Simulation summary

PBEsol gives the Cr-Mn-Pt compound CrMn₂Pt [Fm3̄m] (remark: doubtful; without LO-TO splitting) a maximum zone-center phonon frequency (no LO-TO splitting) of 238 1/cm. MS-B86bl gives orthorhombic tridymite (SiO2) [C2221] (-2% uniaxial strain along [100]) (remark: doubtful) a direction-averaged hole mass mh (harmonic mean) of 2.442 m_e. r2SCAN+D3(BJ) predicts that Cl₂O₂S [Fdd2] (at 4 GPa) (remark: doubtful: it relaxed to a cell whose proportions differ from the given one's by over 8%) has an electron effective mass m* of 1.63 m_e. PBEsol+D3(BJ) predicts that Cl₆IP [P4̄2₁m] (at 2 GPa) has a calculated bandgap energy of 2.25 eV.